- H2O2 oxidation of the Si–H bond of the Si model cluster SiH(SiH3)2–H in water, 2 further explicit waters, etchant at 1 mol/L, multistep oxidation: DLPNO-CCSD(T)/CBS//B3LYP-D4 plus ωB97M-V/SMD solvation (remark: this method missed its lab check; the change with temperature is unreliable) log10 of the Eyring rate constant per bond (s⁻¹) at 80 °C and 1 M etchant -9.7